Computed values

We ran revPBE on BaSrZrTiO6 (space group Pmmm, no. 47) (remark: doubtful: the cell and its end members may not have kept one structure) and found that its Ba2ZrTiO6–Sr2ZrTiO6 mixing energy (P4/mmm endmembers as reference) is 2.501 meV atom⁻¹.